Within harmonic transition-state theory on RPBE//rev-vdW-DF2, the reaction Ir(MeCp)(cod)* → Ir(cyclo[CCH2CH2CHCHCH2CH2CH])(MeCp)* + H* on Ir(211) precovered with 7.7 O per nm² (1.82 nm² cell, cod: 1,5-cyclooctadiene) (remark: an adsorbed state may be short-lived; may be too fast, as any rise to the separated fragments isn't counted) is found to have a log10 k$_{f}$(200 °C) in s⁻¹ of -42.0, a log10 k$_{f}$(300 °C) in s⁻¹ of -33.0 and a log10 k$_{f}$(400 °C) in s⁻¹ of -26.7.